PBE0-D3(BJ)//ωB97X-D3(BJ) gives the gas-phase dissociative electron attachment e⁻ + GaMe2(OPh) → GaMe(OPh) + CH3⁻ (remark: not checked against measurements) a thermodynamic threshold energy at 0 K of 3.19 eV.
HSE06 on r2SCAN geometries predicts that an O atom (neighbours Ga at 2.00 Å (which has 5 O), Zn at 2.15 Å (5 O), In at 2.16 Å (4 O), In at 2.44 Å (6 O); 3.36 Å from the defect) at an O vacancy (charge +1; the missing O was bonded to 3 In and 1 Zn; nearest metals In at 2.0 Å, Zn at 2.1 Å, In at 2.2 Å, In at 2.6 Å and Zn at 3.6 Å) in amorphous 2:1:2 indium-gallium-zinc oxide (remark: a learned potential made the glass; this form is never the stable one in HSE06) has a s-channel spin population in the atom's projector augmented-wave sphere of 0.004 electrons and a p-electron spin moment of the atom within its PAW sphere of 0.043 electrons.
HSE06-D3//r2SCAN+rVV10 gives SiCl4 adsorbed on α-cristobalite SiO2(101) with 4.9 F per nm² (coverage 0.61 per nm², intact) (remark: not checked against measurements) an adsorption energy (negative if bound) of -0.43 eV.
B3LYP-D4/C-PCM predicts that TS2 (Si–O bond cleavage, SiO2 model cluster Si(OSiH3)2F-OSiH3, aqueous H3PO4 + H3O⁺ etchant) (3 further explicit waters, etchant at 1 mol/L, its parts already together, associative path; at this point: H transfer) has a silicon–oxygen separation along the bond to the leaving group of 1.850 Å and an imag. freq. (abs. value) of 210 cm^-1.
r2SCAN-D4//ωB97X-D3(BJ) gives the gas-phase silylation Nb((CH3)3CN)(N(CH3)2)3 + Si2H6 → Nb((CH3)3CN)(N(CH3)2)2(SiH3) + SiH3N(CH3)2 (remark: not checked against measurements) a ΔHr(T = 298 K) of 29.7 kJ/mol.
PBEsol gives the band of the Si-H stretch of SiH bonded to Si (one mode per cell) at the reacting site after the step SiH3* → SiH* + H2(g) (at two bonded surface atoms (Si-SiH3 and Si-H)) on otherwise H-passivated (110) surface of Si (1.3 nm² cell) (remark: not checked against measurements; the product may have lower forms) an IIR per cell (E ⊥ surface) of 5.8 km/mol.
HSE06 on r2SCAN geometries predicts that an O atom (bonded to 1 In, 1 Ga and 1 Zn; 3.78 Å from the defect) at interstitial H (charge +1; as a hydroxyl; nearest metals Zn at 2.7 Å, Zn at 2.7 Å, Zn at 2.7 Å, Zn at 3.5 Å and In at 3.8 Å) in amorphous InGaZnO4 of low density (5.24 g/cm³) (remark: such values missed their lab check; a learned potential made the glass) has a ¹⁷O C_Q of 4.92 MHz.
r2SCAN predicts that a Ga atom (neighbours O at 1.85, 1.94, 2.05 and 2.10 Å; H at 1.59 Å; nearest metal Zn at 3.14 Å; 1.59 Å from the defect) at interstitial H (charge -1; as H on metal; nearest metals Ga at 1.6 Å, Ga at 2.4 Å, Zn at 2.4 Å, Zn at 2.9 Å and In at 3.2 Å) in amorphous 5:1:6 indium-gallium-zinc oxide (remark: not checked against measurements; a learned potential made the glass; usually not the lowest form at this charge; without the cell's charged background, about 0.2 eV higher per unit of positive charge; with the core hole its sign may differ) has an initial-state Ga 1s core-level binding energy shift relative to the Ga average in the defect-free film of -0.18 eV and a Ga 1s binding energy shift in the initial-state approximation, relative to the same atom without the defect of -0.29 eV.
rev-vdW-DF2 gives substitutional Ti at a site 2.2 Å below the Nb(110) surface a signed vertical distance of Ti above the clean slab's top atoms of -2.24 Å, an off-site displacement of Ti of 0.01 Å, a Ti–Nb nearest-neighbour distance of 2.79 Å, a Bader effective charge of Ti of 0.86 e and a maximum host-atom displacement of 0.09 Å.
LAK + Boltzmann transport with a constant mean free path predicts that PdLa in No. 63 (r2SCAN structure, axes a < c < b) (remark: the same calculation in r2SCAN missed its lab check) has an apparent charge-carrier density from the modulus of the mean Hall constant at 295 K of 12.5 ×10²² cm⁻³ and a Hall mobility per nanometre of carrier mean free path (T = 295 K) of 0.399 cm² V⁻¹ s⁻¹.
PBEsol on r2SCAN+rVV10 geometries predicts that a freestanding anatase (I41/amd) TiO2 (101) slab with 4 cation layers (2×1 cell, with 2 × (O replaced by 2 F) on each face per 39 Å² cell) (remark: not checked against measurements; these methods wrongly put other TiO2 phases below rutile) has an energy relative to the bulk rutile (P42/mnm) phase and free HF and H2O at 0 K of -220.8 meV per cation and a parent-crystal energy referenced to the bulk P42/mnm rutile phase of -63.4 meV per cation.
ωB97X-D3(BJ) gives gaseous OsOF2 (name: difluorooxoosmium) a harmonic frequency 1 of 6 (lowest to highest) of 160 cm^-1, a harmonic frequency 2 of 6 (lowest to highest) of 181 cm^-1, a harmonic frequency 3 of 6 (lowest to highest) of 236 cm^-1, a harmonic frequency 4 of 6 (lowest to highest) of 662 cm^-1, a harmonic frequency 5 of 6 (lowest to highest) of 699 cm^-1 and a harmonic frequency 6 of 6 (lowest to highest) of 1168 cm^-1.